First-principles data

YSbSe₄ in Pmn2₁, orthorhombic
functional: HSE06+D3
heat of formation: -1.05 eV per atom

VCrCo2Si2 in Pmc21
functional: r²SCAN
heat of formation: -0.45 eV per atom

CdInSiO4F in P212121, no spin
functional: r²SCAN
heat of formation: -2.26 eV per atom

BaCo₂GeO₆ in P1̄, triclinic, no spin
functional: r2SCAN+U
heat of formation: -1.88 eV per atom

gallium sulfide (Ga₂S₉) in Aea2, orthorhombic
functional: r2SCAN+rVV10
heat of formation: -0.31 eV per atom

SrGePN₃ in P2₁, monoclinic
functional: r²SCAN
heat of formation: -0.81 eV per atom

BaMnCrO6 in Pmc21
functional: r2SCAN+U
heat of formation: -2.25 eV per atom

aluminum orthophosphate in P2₁, monoclinic
functional: r²SCAN
heat of formation: -2.85 eV per atom
experiment: AlPO4 (phase not stated): formation enthalpy -1733.8 kJ/mol (single crystal, 298 K)